TaNi3Ge2 (space group P63/mmc); r2SCAN meta-GGA; density 10.86 g/cm^3; mean NN distance 2.434 Å; lattice parameter along the a axis 4.010 Å; unit-cell edge length c 11.03 Å; ⟨d_NN⟩ (Ta site, 14-fold coordination) 2.754 Å
LuZr4TiGe4 (space group P4/m); r2SCAN meta-GGA; density 7.530 g/cm^3; mean NN distance 2.725 Å; lattice parameter along the a axis 7.147 Å; unit-cell edge length c 3.791 Å; ⟨d_NN⟩ (Lu site, 4-fold coordination) 2.834 Å
F4 K2 O2 Os1 (space group C2/m); HSE06 hybrid DFT; density 4.462 g/cm^3; lattice parameter β (conventional cell) 92.92 °
Co1 Pd1 (space group P4/nmm); DFT (PBEsol); density 10.90 g/cm^3; mean NN distance 2.504 Å; lattice parameter along the a axis 2.644 Å; unit-cell edge length c 7.206 Å; ⟨d_NN⟩ (Pd site, 12-fold coordination) 2.679 Å
Nb8 Ta1 Zr3 (space group R3m); r2SCAN meta-GGA; density 8.410 g/cm^3; mean NN distance 2.888 Å; lattice parameter along the a axis 5.502 Å; unit-cell edge length c 27.07 Å; ⟨d_NN⟩ (Nb site, 6-fold coordination) 2.755 Å
Al2 Ba3 O9 Sc1 (space group P-3m1); r2SCAN meta-GGA; density 5.681 g/cm^3; mean NN distance 2.115 Å; lattice parameter along the a axis 5.648 Å; unit-cell edge length c 6.928 Å; ⟨d_NN⟩ (Al site, 6-fold coordination) 1.940 Å
Fe7 Ru1 (space group Fm-3m); r2SCAN meta-GGA; density 8.123 g/cm^3; mean NN distance 2.610 Å; lattice parameter along the a axis 7.382 Å; ⟨d_NN⟩ (Ru site, 12-fold coordination) 2.610 Å
Hf1 Li4 Na4 O8 Zr1 (space group P-1); r2SCAN meta-GGA; density 4.013 g/cm^3; mean NN distance 2.041 Å; lattice parameter along the a axis 5.686 Å; length of lattice vector b 6.367 Å; unit-cell edge length c 6.412 Å; ⟨d_NN⟩ (Zr site, 6-fold coordination) 2.125 Å
B2 Ga1 N1 Sb2 (space group P3m1); r2SCAN meta-GGA; density 5.949 g/cm^3; mean NN distance 1.989 Å; lattice parameter along the a axis 3.573 Å; unit-cell edge length c 8.809 Å; mean radius of the first coordination shell around the antimony site 2.241 Å
Ca1 In2 Te4 (space group I422); HSE06 hybrid DFT; density 5.411 g/cm^3; mean NN distance 2.904 Å; lattice parameter along the a axis 8.227 Å; unit-cell edge length c 7.073 Å; ⟨d_NN⟩ (In site, 4-fold coordination) 2.808 Å
Al1 Cu5 Mn1 (space group P4/mmm); DFT (PBEsol) (remark: not the ground state); density 7.208 g/cm^3; mean NN distance 2.490 Å; lattice parameter along the a axis 3.508 Å; unit-cell edge length c 7.481 Å; mean radius of the first coordination shell around the copper site 2.608 Å
Hg2 Mg2 S5 Sn1 (space group R3m); r2SCAN meta-GGA; density 5.941 g/cm^3; mean NN distance 2.687 Å; lattice parameter along the a axis 3.846 Å; unit-cell edge length c 47.70 Å; ⟨d_NN⟩ (S site, 6-fold coordination) 2.734 Å
In2 S4 Sn1 (space group Cmcm); r2SCAN meta-GGA; density 5.075 g/cm^3; mean NN distance 2.614 Å; lattice parameter along the a axis 3.888 Å; length of lattice vector b 12.64 Å; unit-cell edge length c 12.69 Å; ⟨d_NN⟩ (In site, 6-fold coordination) 2.656 Å [measured: In11Sn5.5S22 (alloy): density 4.99 g/cm³ (single crystal, monoclinic, a = 1563.6 pm cell, X-ray)]
Nb3 Si2 Zr1 (space group Fmm2); r2SCAN meta-GGA; density 6.965 g/cm^3; mean NN distance 2.645 Å; lattice parameter along the a axis 5.155 Å; length of lattice vector b 8.966 Å; unit-cell edge length c 8.793 Å; ⟨d_NN⟩ (Nb site, 15-fold coordination) 3.071 Å
As4 Zr3 (space group I-43d), [001] axis strained uniaxially by -1.6%; r2SCAN meta-GGA; density 7.042 g/cm^3; mean NN distance 2.761 Å; smallest first-neighbour distance of arsenic 2.755 Å; longest center-to-vertex distance in the As coordination polyhedron 3.097 Å; mean lateral strain ε_lat 0.436 %
Al1 In1 Te2 (space group Cm); r2SCAN meta-GGA; density 5.020 g/cm^3; mean NN distance 2.769 Å; lattice parameter along the a axis 6.908 Å; length of lattice vector b 12.71 Å; unit-cell edge length c 6.897 Å; lattice parameter β (conventional cell) 119.9 °
N4 Sr2 Ti1 Zr1 (space group P4mm); r2SCAN meta-GGA; density 4.875 g/cm^3; mean NN distance 2.125 Å; lattice parameter along the a axis 3.961 Å; unit-cell edge length c 8.040 Å; mean radius of the first coordination shell around the strontium site 3.017 Å
cubic perovskite lead zirconate; r2SCAN meta-GGA; density 7.982 g/cm^3; mean NN distance 2.253 Å; lattice parameter along the a axis 4.161 Å; ⟨d_NN⟩ (Zr site, 6-fold coordination) 2.081 Å [measured: density 7.9826 g/cm³ (cubic perovskite, 520 K, X-ray density from lattice constant), a = 4.16 Å (cubic perovskite, paraelectric, 523 K)]
phi-AgIn2; r2SCAN meta-GGA; density 8.323 g/cm^3; mean NN distance 2.930 Å; longest center-to-vertex distance in the Ag coordination polyhedron 2.961 Å
Cd1 Se2 Zn1 (space group Pna2_1); HSE06 hybrid DFT; density 5.381 g/cm^3; mean NN distance 2.514 Å; lattice parameter along the a axis 7.225 Å; length of lattice vector b 8.384 Å; unit-cell edge length c 6.841 Å; ⟨d_NN⟩ (Se site, 4-fold coordination) 2.565 Å
Br5 Ca1 Ti1 (space group C2/c); r2SCAN meta-GGA; density 3.670 g/cm^3; mean NN distance 2.611 Å; lattice parameter along the a axis 11.65 Å; length of lattice vector b 8.322 Å; unit-cell edge length c 9.954 Å; lattice parameter β (conventional cell) 113.9 °
Ca4 Ga1 O8 Ta1 (space group Cmmm); r2SCAN meta-GGA; density 4.989 g/cm^3; mean NN distance 2.035 Å; lattice parameter along the a axis 5.473 Å; length of lattice vector b 12.01 Å; unit-cell edge length c 5.462 Å; ⟨d_NN⟩ (Ca site, 9-fold coordination) 2.633 Å
Cr1 P8 V1 (space group C2); r2SCAN meta-GGA (remark: doubtful: a missing or small moment may come from starting with too little spin, or none); density 3.804 g/cm^3; lattice parameter along the a axis 5.214 Å; length of lattice vector b 10.83 Å; unit-cell edge length c 5.796 Å; lattice parameter β (conventional cell) 110.6 °; ⟨d_NN⟩ (V site, 6-fold coordination) 2.361 Å
Ag2 Cu1 O4 Ru1 (space group P2/m); r2SCAN meta-GGA; density 7.314 g/cm^3; mean NN distance 2.018 Å; lattice parameter along the a axis 5.505 Å; length of lattice vector b 2.930 Å; unit-cell edge length c 6.649 Å; lattice parameter β (conventional cell) 109.8 °